{"formula": "Li3Mg2TaO6", "sg": "C2/m, no. 12", "xc": "DFT (r2SCAN)", "bulk modulus K [GPa]": 116}
{"formula": "Ag2MgGeS4", "sg": "I-4", "xc": "DFT (r2SCAN)", "shear modulus μ [GPa]": 16, "Young's modulus (Y) [GPa]": 45}